First-principles data

hexagonal FrMnBr3 (P63/mmc) by HSE (remark: not the ground state) → volumetric mass density 4.841 g/cm³, mean NN distance 2.949 angstrom, lattice constant a 7.869 angstrom, unit-cell parameter c 6.622 angstrom, average distance from Br to its 2 nearest neighbors 2.702 angstrom
AlInNb2O8 (P2) by HSE → volumetric mass density 5.735 g/cm³, mean NN distance 1.916 angstrom, lattice constant a 4.662 angstrom, b lattice parameter 5.644 angstrom, unit-cell parameter c 5.013 angstrom, lattice parameter β (conventional cell) 89.89 degrees